Calculated properties

We ran r2SCAN on GeTa$_{5}$N$_{4}$ [P-6m2] and found that its ρ$_{calc}$ is 14.41 g/cc, its decomposition energy (negative if stable) is 140 meV atom⁻¹, its atomization energy per atom is 7.30 eV per atom and its density of states at the Fermi energy is 0.22 per eV per atom. We ran r2SCAN on Zn$_{3}$Sb$_{2}$Se$_{6}$ [I-43m] and found that its ρ$_{calc}$ is 4.74 g/cc, its decomposition energy (negative if stable) is 11 meV atom⁻¹ and its atomization energy per atom is 2.83 eV per atom.